First-principles data

PBEsol gives As substituting for O in Mg2VO4 (space group Fd-3m) (1 in 16) a density of states within about 0.4 eV of the Fermi level of 0.291 states/eV per atom, a spin polarisation near the Fermi level of 96.69 %, a net spin moment of the cell of 3 μB and a largest spin moment on one atom of 0.976 μB. B1WC gives $\mathrm{Hf_{Y}}$ in Y$_6$MoO$_{12}$ (space group R$\bar{3}$, No. 148) (substitution level 1/12) (remark: doubtful) a computed widest gap near the Fermi level of 2.017 eV. r²SCAN+D3(BJ) predicts that a neutral C interstitial in Ti4SnTe8 (space group R-3m) (26-atom cell) (remark: doubtful: the moment doesn't fit the electron count, so bands are partly filled on this k-mesh) has a net spin moment of the cell of 0.667 μB and a largest spin moment on one atom of 0.474 μB. MACE-MPA-0 (machine-learned potential) gives RuCuAl$_3$ (space group I4mm, No. 107) a shear modulus (Hill average) of 74.67 GPa, a Young's modulus (Hill average) of 192.9 GPa, an elastic constant C11 of 212.4 GPa, an elastic constant C12 of 125.9 GPa, an elastic constant C13 of 107.2 GPa and an elastic constant C33 of 293.5 GPa.